First-principles data

Q: What does r2SCAN on HSE06 geometries give for a Ni substitutional on In (NiIn) in bixbyite In2O3 (space group Ia-3, no. 206) (charge 0, spin 1/2, on the In site with 6 O at a mean 2.18 Å, about Ci symmetry, nucleus: In with 6 O at 2.11 to 2.25 Å, 3.79 Å from the atom with the most spin, mean of 2 alike) (remark: the isotropic part lacks core polarization)?
A: The isotropic hyperfine coupling constant a_iso for ¹¹⁵In is 18.2 MHz and the ¹¹⁵In dipolar hyperfine coupling T (A∥ = A_iso + 2T) is -0.24 MHz.

Task: estimate the r2SCAN on HSE06 geometries result for Al on Ga's site next to N on O's site in InGaZnO4 (space group P2/m) (Ga and Zn ordered in rows, charge +2, spin 1/2, on the O site with 2 Ga and 2 Zn at a mean 1.99 Å, about Cs symmetry, nucleus: In with 6 O at 2.13 to 2.23 Å, 3.02 Å from the atom with the most spin) (remark: the isotropic part lacks core polarization).
Answer: isotropic hyperfine coupling constant a_iso for ¹¹⁵In -31.9 MHz and ¹¹⁵In dipolar hyperfine coupling T (A∥ = A_iso + 2T) -0.83 MHz